{"compound": "Ba4ZnO", "space_group": "Cmcm", "method": "Meep, on r²SCAN", "wire-grid extinction ratio at 193 nm [dB]": 0.0, "wire-grid transmittance at 193 nm [%]": 15}
{"compound": "SrMg2N2", "space_group": "P-3m1", "method": "DFT-r2SCAN", "shear modulus [GPa]": 78, "Young's modulus [GPa]": 186}
{"compound": "Ba2YTaO6", "space_group": "I4/m", "method": "DFT-r2SCAN", "net magnetic moment [μB per atom]": 0.00}
{"compound": "Th2S3-type Ti2O3", "space_group": "Pnma", "measured": "Ti2O3 (R-3c): density = 4.486 g/cm³ (298 K), cohesive energy = 6.641 eV per atom (heats of formation)", "method": "DFT-r2SCAN", "density [g/cm³]": 5.30, "energy above competing phases [meV/atom]": -20, "cohesive energy [eV/atom]": 6.74}